First-principles data

Crystal	Space group	System	Method	net spin magnetic moment per cell [μ_B]	Maximum spin magnetic moment on a single atom [μ_B]
triclinic Nb4 Pt5 Sn5	P1	aluminum replacing platinum (Al_Pt) (7-fold site), substitution level 1/10	vdW-DF-cx	0.992	0.355
ilmenite MgTiO3	-	sodium replacing magnesium (Na_Mg), substitution level 1/8	PBEsol	1	0.091
HfSnS3Se	P3m1	P substituting for S (site 4 of 6), 1 in 18	BEEF-vdW	0.997	0.299
K2NiF4-type Ba2SnO4	-	gold replacing tin (Au_Sn), substitution level 1/5	r2SCAN	1	0.402